Computed values

Calculations on GdISe (Pmmn) with r²SCAN+rVV10 yield a mean atomic volume of 35.9 Å³ per atom. Calculations on BaBiCs (P63/mmc) with r²SCAN+rVV10 yield a shear modulus μ of 16 GPa and a modulus of elasticity of 38 GPa. Calculations on EuH6IrNa (F-43m) with r2SCAN meta-GGA (remark: the magnetic order is undecided) yield a largest local moment of 6.73 Bohr magnetons, a magnetisation μ_0M of 0.82 T and an energy by which FM order is favored over the best competing order of 4 meV per magnetic atom. With r2SCAN meta-GGA, we obtain for stannite-type AZTS (no spin) a theoretical VBM–CBM gap of 0.67 eV. Calculations on LiBF4 (I-4) with r²SCAN0 yield a theoretical minimum direct energy gap of 11.81 eV, a theoretical density of 1.73 g/cc and an E_hull (compound itself excluded from the hull) of 8 meV/atom. In experiments on LiBF4 (P3121), the density is 1.967 g/cm³. Calculations on BaLa2S4 (C2/m) with r²SCAN+rVV10 yield a mean atomic volume of 29.4 Å³ per atom. With r2SCAN meta-GGA, we obtain for Cl4Mg5S3 (C2/m) a net magnetization of 0.00 μB/atom. Calculations on CdCs2Te4Ti (I-42m) with r2SCAN meta-GGA yield a mean atomic volume of 39.3 Å³ per atom. With GGA-PBE, we obtain for Ga3Ni9Ti4 (Pm-3m) a theoretical density of 7.65 g/cc, an E_hull (compound itself excluded from the hull) of 51 meV/atom, a cohesive energy of the solid of 4.96 eV/atom and a N(E_F) of 0.94 per eV per atom. Calculations on CdZr2N2Cl4 (P63mc) with r²SCAN+rVV10 yield a formation energy of -1.92 eV/atom. Calculations on Cr2Li2O11Si2 (P1) with r2SCAN meta-GGA yield a net magnetization of 0.00 μB/atom. Calculations on Cs3InBr6 (P21/c) with GGA-PBE yield a mean atomic volume of 44.5 Å³ per atom.